Computed values

crystal	symmetry	functional	result
PdAg₂F₆	P3̄1m, No. 162	r²SCAN	mean Bader charge on silver atoms 0.93 e; mean Bader charge on palladium atoms 1.79 e; mean Bader charge on fluorine atoms -0.61 e
BePt₄Co	P4/mmm, No. 123	r²SCAN	reflectivity for light of wavelength 450 nm 62 %; reflectivity for light of wavelength 550 nm 66 %; reflectivity for light of wavelength 633 nm 69 %; reflectivity for light of wavelength 650 nm 69 %
K₂RbBr₃	Immm, No. 71	r²SCAN+rVV10	first-neighbor distance r(K–Br) 3.26 angstrom; first-neighbor distance r(Rb–Br) 3.33 angstrom
CuKAsO₄	I4̄, No. 82	r²SCAN	J_s 0.10 T
PaTh₃Se₄	I4/mmm, No. 139	r²SCAN+rVV10	optical absorption per unit volume of a small spherical particle in water between 400 and 700 nm 31 μm²/μm³; optical absorption per unit volume of a small spherical particle in water between 700 and 1350 nm 4.3 μm²/μm³
PuRbI₄	C2/m, No. 12	r²SCAN+rVV10	hole mass along the b-axis 9.1 m₀; effective mass of holes in a direction inclined at 16° to [101] 40 m₀
ZnBa₂AsN	P2₁/m, No. 11	r²SCAN+rVV10 shifted to the HSE06 gap	computed absorption edge offset above E_g 0.35 eV; direct absorption edge (α = 10 μm⁻¹) 2.11 eV; absorption coefficient at 589 nm from direct transitions 9.2 per μm; photovoltaic efficiency limit of a 0.5 μm film from direct optical transitions 22.8 %
Pb₂CaP₂	P6₃/mmc, No. 194	r²SCAN	non-SOC r2SCAN band gap 0.39 eV
UNiLiSe₃	P2₁/m, No. 11	r²SCAN	mean Bader charge on lithium atoms 0.90 e; mean Bader charge on nickel atoms 0.25 e; mean Bader charge on uranium atoms 1.91 e; mean Bader charge on selenium atoms -1.02 e
HfTi3Zn8	P3m1	r²SCAN	Zn–Zn nearest-neighbor distance 2.46 angstrom; first-neighbor distance r(Ti–Zn) 2.91 angstrom; first-neighbor distance r(Hf–Zn) 2.96 angstrom
SnRhMn	P6₃/mmc, No. 194	r²SCAN	Mn-site V_zz -0.95 ×10²¹ V/m²; manganese electric field gradient (EFG) asymmetry parameter 0.00; Mn NQCC (absolute value) 7.54 MHz; highest-frequency Mn NQR line 2.26 MHz; Rh-site V_zz 5.95 ×10²¹ V/m²; rhodium electric field gradient (EFG) asymmetry parameter 0.00
ULi₅O₅	C2/m, No. 12	r²SCAN+U shifted to the HSE06 gap	refractive index (589 nm, 25° from c) 1.84; index of refraction at 3° to the b-axis for a wavelength of 589 nm 1.84; n(589 nm) at 46° from the a axis 1.87